DFT results

Compound	Symmetry	Functional	Remark	Formation energy per atom [eV atom⁻¹]
ordered In0.6Ga0.2Al0.2P	Cm	PET-OMat-S (machine-learned potential)	-	-0.34
Ru4CuAl5	P4/mmm	r2SCAN	-	-0.67
BaMgC4	Cmmm	LDA	doubtful: it includes the strain energy of another functional's geometry	0.51
Ca3GaN	Pm-3m	PBEsol	-	-0.65
CuGePS	R3m	HSE06	-	-0.30
Cu2SnGeO6	Pmm2	MS0	not the ground state; doubtful: it includes the strain energy of another functional's geometry	-1.25
BaMg2Cu2	I4/mmm	rSCAN	doubtful: it includes the strain energy of another functional's geometry	-0.01
La2AuSi3	P-6m2	MS1	-	-0.73